Simulation summary

harmonic transition-state theory on optB88-vdW//rev-vdW-DF2 predicts that the surface reaction HCOOH_ads → HCOO_ads + H_ads on Mo(110) with 1.8 × 10¹⁴ cm⁻² of preadsorbed CH2CHCHCH2 (slab area 1.12 × 10⁻¹⁴ cm² per cell) (remark: the same calculation in rev-vdW-DF2 missed its lab check on clean surfaces' barriers; the layer has a lower arrangement that the search missed; any barrier to entering the layer is left out) has a log10(reaction probability per collision from the gas) at 300 °C, site blocking by the layer ignored of 0.0. DFT-r2SCAN gives an O atom (bonded to 3 Ga and 1 Zn; 3.89 Å from the defect) at interstitial H (charge -1; as H on metal; nearest metals Ga at 1.5 Å, Ga at 2.7 Å, Ga at 2.8 Å, Ga at 3.2 Å and Zn at 3.4 Å) in amorphous oxide of Ga and Zn in the atomic ratio 5:1 (remark: not checked against measurements; a learned potential made the glass; usually not the lowest form at this charge; without the cell's charged background, about 0.2 eV higher per unit of positive charge; with the core hole its sign may differ) an initial-state ΔBE(O 1s) vs. the O mean in the defect-free film of -0.10 eV and an O 1s binding energy shift without final-state effects, relative to the same atom in the absence of the defect of 0.07 eV.